Computed values

When Be31La2Si2 (P-3, no. 147) (element: Si) is calculated with r²SCAN, the surface energy of the most stable facet and termination is 1.83 J/m², the work function Φ for the most stable facet and termination is 5.39 eV and the top-view Si coverage of the most stable facet is 0.00 %.
When SrSc34O5N30 (I4/m) is calculated with r²SCAN, the surface energy of the most stable facet and termination is 1.05 J/m² and the work function Φ for the most stable facet and termination is 1.20 eV.
We ran r²SCAN on Ba5Nb6O18 (P4/mmm, no. 123) and found that its surface energy of the most stable facet and termination is 0.55 J/m² and its work function Φ for the most stable facet and termination is 1.54 eV.
We ran r²SCAN on N3OSc4 (P4/mmm, no. 123) and found that its surface energy of the most stable facet and termination is 1.29 J/m².
When B11Hf7Rh2 (P-3m1, no. 164) is calculated with r²SCAN, the surface energy of the most stable facet and termination is 1.07 J/m², the work function Φ for the most stable facet and termination is 4.29 eV and the top-view Rh coverage of the most stable facet is 95 %.
We ran r²SCAN on Er2RhB6 (Pbam) (element: Rh) and found that its surface energy of the most stable facet and termination is 2.06 J/m² and its top-view Rh coverage of the most stable facet is 9 %.
We ran r²SCAN on C2NaO2Ti3 (R-3m, no. 166) and found that its surface energy of the most stable facet and termination is 1.15 J/m² and its work function Φ for the most stable facet and termination is 2.59 eV.
We ran PBEsol on C2FSc3 (Cmcm, no. 63) and found that its surface energy of the most stable facet and termination is 0.98 J/m² and its work function Φ for the most stable facet and termination is 3.27 eV.
We ran r²SCAN on Se10SrY11Zn2 (P4/nmm, no. 129) and found that its surface energy of the most stable facet and termination is 0.48 J/m² and its work function Φ for the most stable facet and termination is 1.60 eV.
We ran r²SCAN on BaBi2SrTc6Zr8 (Pmma, no. 51) and found that its surface energy of the most stable facet and termination is 0.27 J/m².
When perovskite CaNbO3 is calculated with r²SCAN, the surface energy of the most stable facet and termination is 0.35 J/m² and the work function Φ for the most stable facet and termination is 2.46 eV.
We ran r²SCAN on V5B12 (C2/m) and found that its surface energy of the most stable facet and termination is 1.62 J/m² and its work function Φ for the most stable facet and termination is 6.53 eV.
When Sc6As5S (C2/m) is calculated with r²SCAN, the surface energy of the most stable facet and termination is 0.71 J/m² and the work function Φ for the most stable facet and termination is 3.83 eV.
When As2GeKSc4Te2 (R-3m, no. 166) is calculated with r²SCAN, the surface energy of the most stable facet and termination is 0.54 J/m² and the work function Φ for the most stable facet and termination is 1.13 eV.
When BaC12O6Ti15 (P-31m, no. 162) is calculated with r²SCAN, the surface energy of the most stable facet and termination is 0.79 J/m² and the work function Φ for the most stable facet and termination is 1.27 eV.
We ran r²SCAN on AlB6Hf2 (P6/mmm, no. 191) (element: Al) and found that its surface energy of the most stable facet and termination is 1.33 J/m², its work function Φ for the most stable facet and termination is 4.59 eV and its top-view Al coverage of the most stable facet is 95 %.
We ran r²SCAN on Sc5Si6 (Cmmm, no. 65) and found that its surface energy of the most stable facet and termination is 1.02 J/m² and its top-view Si coverage of the most stable facet is 51 %.
When BaLa3Sr2Te6 (P-4m2, no. 115) is calculated with PBEsol, the surface energy of the most stable facet and termination is 0.33 J/m² and the work function Φ for the most stable facet and termination is 2.39 eV.
We ran r²SCAN on As17Si4Sm18 (R-3m, no. 166) and found that its surface energy of the most stable facet and termination is 0.87 J/m², its work function Φ for the most stable facet and termination is 4.90 eV and its top-view Si coverage of the most stable facet is 83 %.
We ran r²SCAN+rVV10 on Ac2C2N (C2/m, no. 12) and found that its surface energy of the most stable facet and termination is 0.73 J/m² and its work function Φ for the most stable facet and termination is 1.98 eV.
We ran r²SCAN on N3W2 (Cm, no. 8) and found that its surface energy of the most stable facet and termination is 2.54 J/m² and its work function Φ for the most stable facet and termination is 4.83 eV.
We ran r²SCAN on YHf3N4 (P63/mmc) and found that its surface energy of the most stable facet and termination is 2.15 J/m² and its work function Φ for the most stable facet and termination is 3.61 eV.
When BaHf12Se8 (P4/mmm, no. 123) is calculated with r²SCAN, the surface energy of the most stable facet and termination is 0.17 J/m² and the work function Φ for the most stable facet and termination is 3.93 eV.
We ran r²SCAN on B14Si3Ta11TiW (Pmmn, no. 59) and found that its surface energy of the most stable facet and termination is 2.44 J/m², its work function Φ for the most stable facet and termination is 5.07 eV and its top-view Si coverage of the most stable facet is 88 %.
When ordered Ba0.1Ca0.9Ir2 (P-3m1, no. 164) is calculated with r²SCAN, the surface energy of the most stable facet and termination is 0.13 J/m² and the work function Φ for the most stable facet and termination is 1.49 eV.
We ran r²SCAN+rVV10 on BaTi3Sb4 (Fmmm) and found that its surface energy of the most stable facet and termination is 0.33 J/m² and its work function Φ for the most stable facet and termination is 2.55 eV.
We ran r²SCAN on Ba3NTe (Cmcm, no. 63) and found that its surface energy of the most stable facet and termination is 0.16 J/m² and its work function Φ for the most stable facet and termination is 1.38 eV.
When BaLa3Sb2Te2 (P4/mmm, no. 123) is calculated with r²SCAN+rVV10, the surface energy of the most stable facet and termination is 0.42 J/m² and the work function Φ for the most stable facet and termination is 2.48 eV.
When Al12As4CsRh16 (P4/mmm, no. 123) is calculated with r²SCAN, the surface energy of the most stable facet and termination is 0.12 J/m² and the work function Φ for the most stable facet and termination is 1.31 eV.
When GeLaRu (P4/nmm, no. 129) is calculated with r²SCAN, the surface energy of the most stable facet and termination is 0.42 J/m² and the work function Φ for the most stable facet and termination is 2.21 eV.
When CaRh2Ga2 (Fddd) is calculated with r²SCAN, the surface energy of the most stable facet and termination is 0.84 J/m², the work function Φ for the most stable facet and termination is 2.32 eV and the top-view Rh coverage of the most stable facet is 27 %.
When Si3Y5 (I4/mcm, no. 140) (element: Si) is calculated with r²SCAN, the surface energy of the most stable facet and termination is 1.01 J/m² and the top-view Si coverage of the most stable facet is 29 %.